DFT results

Formula; Space group; System; Functional; Result
SnTiSe4; P3m1, #156; ε_[0001] = +2.25%, uniaxial; DFT (LDA); lowest optical phonon at the zone centre (negative if imaginary) 16.85 cm⁻¹
SnCdCu2O4; P-3m1, #164; (11-20)-plane biaxial strain: -0.8%; DFT-r2SCAN; volume 14.4 Å³/atom
AuAgBr2; P3m1, #156; -; PBE+D3(BJ); "lattice constant a 4.210 Å; lattice constant c 13.75 Å; density 7.314 g/cm³; mean distance to the nearest neighbour 2.755 Å"
Cu3Au-type Cu3Pd; -; (111)-plane biaxial strain: +2%; DFT-PBEsol; "density of states within about 0.2 eV of the Fermi level 0.369 states/eV per atom; mean Fermi velocity 6.480 10⁵ m/s; energy relative to the unstrained cell 9.065 meV/atom; mean in-plane stress, positive in tension 5.477 GPa"
CoFe3; P4/mmm; +1.5% biaxial strain in the (001) plane, other dimensions held; DFT-PBE; computed band gap 0.00 eV
Mo3WSe8; P-6m2, #187; ε_[1-100] = -0.5%, uniaxial; PBE+D3(BJ); mean transverse strain 0.091 %
GeBiSb3Te7; P3m1, #156; -; LDA (VWN); computed band gap 0.28 eV
Ti3ZrO8; Cmmm, #65; -; PBEsol0; computed band gap 4.08 eV